Calculated properties

GGA-PBEsol run on Sn3GeSi3 in Cm, +2.25% shear strain between [001] and [010] finished: DOS near E_F (about ±0.4 eV) = 0.088 states/eV per atom, strain energy = 1.760 meV per atom, shear component of the stress tensor = 0.965 GPa
GGA-PBE run on bcc In, uniaxial [111] strain of -2% finished: length of lattice vector a = 3.790 Å, density = 7.006 g/cm³, ⟨d_NN⟩ = 3.220 Å, smallest first-neighbour distance of indium = 3.220 Å, maximum first-shell bond length around indium = 3.303 Å, mean strain normal to the load axis = 0.833 % [lab value: unstrained In (A6, I4/mmm): density = 7.31 g/cm³ (298 K)]
GGA-PBEsol run on BaSiO3 in Amm2, -2% biaxial strain in the (001) plane (remark: doubtful) finished: strain energy = 9.068 meV per atom
HSE06@PBE run on GaN in P6₃/mmc, No. 194, at a pressure of 1.5 GPa finished: calculated E_gap = 2.29 eV [lab value: GaN (hexagonal, P63mc) at ambient pressure: band gap = 3.4 eV]